DFT results

crystal	space group	system	theory	calculated band gap Eg [eV]
monoclinic C4OS5	Pc	P = 4 GPa	HSE06+D3	2.05
monoclinic Mg2CdO3	P2/m	-	HSE06	3.14